- the gas-phase protolysis PtH3F3 + H2 → PtH4F2 + HF: ωB97X-D3(BJ) (remark: a species has a lower, rearranged form; a species is a high-lying triplet, not what would really form) newly formed Pt–H bond distance in product 1 1.61 Å, MBO(Pt–H) for the new bond in the first product 0.74, q_Hirshfeld(Pt) in product 1 0.53 e
- the gas-phase ligand exchange PtH(CH3)(cod) + AlH3 → PtH2(cod) + AlH2(CH3), cod: 1,5-cyclooctadiene: ωB97X-D3(BJ) newly formed Pt–H bond distance in product 1 1.59 Å, MBO(Pt–H) for the new bond in the first product 0.91, q_Hirshfeld(Pt) in product 1 0.17 e, r_Al–C (new bond in product 2) 1.95 Å, Al-C Mayer BO (bond formed, product 2) 1.07, Hirshfeld charge at the Al center of the second product 0.52 e
- ligand redistribution PtCl2(CO)2(g) + GeH4(g) → PtHCl(CO)2(g) + GeH3Cl(g): ωB97X-D3(BJ) newly formed Pt–H bond distance in product 1 1.58 Å, MBO(Pt–H) for the new bond in the first product 0.85, q_Hirshfeld(Pt) in product 1 0.22 e, r_Ge–Cl (new bond in product 2) 2.15 Å, Ge-Cl Mayer BO (bond formed, product 2) 1.01, Hirshfeld charge at the Ge center of the second product 0.33 e